4H-silicon carbide, oxygen interstitial defect neighboring boron substituting for carbon, in its lowest form at each charge by r²SCAN (remark: not checked against measurements) => lowest principal value of the elastic dipole (positive if it expands the crystal) (charge -1, Fermi level at the valence band top) 12.6 eV, middle principal value of the elastic dipole (positive if it expands the crystal) (charge -1, Fermi level at the valence band top) 13.2 eV, highest principal value of the elastic dipole (positive if it expands the crystal) (charge -1, Fermi level at the valence band top) 36.0 eV
monoclinic ZrO2 (P21/c), W on Zr's site, in its lowest form at each charge by DD-r2SCAN (remark: the supercell may bias an open shell's anisotropy; not checked against measurements) => lowest principal value of the elastic dipole (positive if it expands the crystal) (charge 0) -5.9 eV, middle principal value of the elastic dipole (positive if it expands the crystal) (charge 0) -5.3 eV, highest principal value of the elastic dipole (positive if it expands the crystal) (charge 0) -2.4 eV
rutile GeO2 (P42/mnm), N on O's site next to interstitial H, in its lowest form at each charge by DD-r2SCAN (remark: the supercell may bias an open shell's anisotropy; not checked against measurements) => lowest principal value of the elastic dipole (positive if it expands the crystal) (charge +1, Fermi level at the valence band top) 1.2 eV, middle principal value of the elastic dipole (positive if it expands the crystal) (charge +1, Fermi level at the valence band top) 9.4 eV, highest principal value of the elastic dipole (positive if it expands the crystal) (charge +1, Fermi level at the valence band top) 15.3 eV
sinoite (disilicon dinitride oxide), tin interstitial defect, in the lowest form on its migration path by HSE06 (remark: not checked against measurements) => lowest principal value of the elastic dipole (positive if it expands the crystal) (charge 0) 8.6 eV, middle principal value of the elastic dipole (positive if it expands the crystal) (charge 0) 12.0 eV, highest principal value of the elastic dipole (positive if it expands the crystal) (charge 0) 15.8 eV